Computed values

YAsOSe2 (P2_1/m, monoclinic) by G₀W₀@r2SCAN → minimum direct band gap Eg (G0W0 on r2SCAN) 0.56 eV, energy difference between the lowest direct and fundamental quasiparticle gaps (G₀W₀, r²SCAN starting point) 0.00 eV
Ba12Ho7AlO24 (P2) by hybrid DFT (HSE06) (remark: 4f moments left out) → net magnetic moment μ 0.00 μB/atom